First-principles data

Compound; Symmetry; System; Method; Remark; Result
InAuO₂; R3̄m, no. 166; -; PBEsol; -; ΔHf -1.04 eV atom⁻¹
NbW2S8; P-3m1; -; vdW-DF2; doubtful: it relaxed to a cell whose proportions differ from the given one's by over 8%; calculated band gap Eg 0.00 eV
Pt₃Fe₈Pd; P2/m, no. 10; -; OFR2; -; "density of states within about 0.4 eV of the Fermi energy 0.867 states/eV per atom; spin polarization near EF -49.67 %; maximum local spin moment 2.874 Bohr magnetons"
PdCuSn4; P4/mmm; -0.75% uniaxial strain along [001]; r2SCAN+SOC; -; "density of states within about 0.2 eV of the Fermi energy 0.319 states/eV per atom; strain-induced change in total energy 0.308 meV/atom; σ (uniaxial, tension positive) -0.489 GPa"